We ran r2SCAN+D4 on SrGa4Se7 [C2/c] and found that its CBM effective mass is 0.23 m_e.
When RbBrCl2 [P63/mmc] is calculated with mTASK, the CBM effective mass is 2.75 m_e.
We ran r2SCAN+rVV10 on CaMgTl2I6 [Pm, #6] (remark: doubtful) and found that its CBM effective mass is 0.57 m_e.
When SrCO3 [R3m, #160] is calculated with HSE12s, the CBM effective mass is 0.76 m_e.
We ran HISS on Fr2MnI6 [Fm-3m] and found that its CBM effective mass is 0.33 m_e.
We ran vdW-DF-cx on ordered K0.25Na0.25Li0.5BeP [C2/m, #12] and found that its CBM effective mass is 0.44 m_e.
We ran WC on Li2ZnSiS4 [I-42m, #121] and found that its CBM effective mass is 0.27 m_e.
When ordered Cd0.25Zn0.75Te0.25Se0.75 [Pm, #6] is calculated with r²SCAN, the CBM effective mass is 0.11 m_e.